Simulation summary

* GaSb (F-43m), in biaxial tension in (111), equal strains in the plane, free along its normal: DFT-r2SCAN M$_{biaxial}$ (small-strain limit) 124 GPa